Computed values

1. a shorted capacitor of wurtzite AlN (0001) between Ru(0001) electrodes, 8 cation planes thick, hcp Ru strained to fit the film, abrupt single-domain model, with 1 N added for each outermost cation at its top interface, polarized away from the top interface: PBEsol on r2SCAN+rVV10 geometries (remark: not checked against measurements; includes any change in the interface's reconstruction) nitridation energy of the stoichiometric interface (relative to N₂ at 0 K, uncorrected) 0.61 eV per N added
2. wurtzite-phase AlN(0001) layer between two platinum (111) contacts held at the same potential, 8 cation planes thick, fcc Pt strained to fit the film, abrupt single-domain model, with 2/3 N added for each outermost cation at its top interface, polarized toward the top interface: r2SCAN+rVV10 (remark: not checked against measurements; an electrode reconstructed; an electrode reconstructed in the reference capacitor; includes any change in the interface's reconstruction) nitridation energy of the stoichiometric interface (relative to N₂ at 0 K, uncorrected) 0.86 eV per N added
3. ferroelectric o-phase (Pca21) HfO₂ (111) layer between two grounded Ru (0001) contacts, 6 cation planes thick, hcp Ru strained to fit the film, abrupt single-domain model, polarization counted from cubic fluorite, with 1/2 N added for each outermost cation at its top interface, polarized away from the top interface: r2SCAN+rVV10 (remark: not checked against measurements; includes any change in the interface's reconstruction) nitridation energy of the stoichiometric interface (relative to N₂ at 0 K, uncorrected) -0.57 eV per N added